Computed values

formula  system  functional  remark  nickel 2p3/2 core-electron binding energy shift (ΔCEBE) from the same level in the substrate [eV]
pristine (010) facet of Pnma NiSi (smallest lattice constant b)  surface Ni atom (bonded to 5 Si, and to Cl and Nb of the adsorbate; 0.3 Å above the adsorbate-free surface's top heavy atom) beside reacted NbCl5 (split into Cl3Nb (on Ni and Si), Cl (on Si) and Cl (on Ni and Si)), coverage = 0.89/nm2  PBEsol ΔSCF on r2SCAN+rVV10 geometries  its lab check passed, but had no case like this; the thin slab distorts; the surface is metastable, as it has a lower form; other products may be lower  -0.87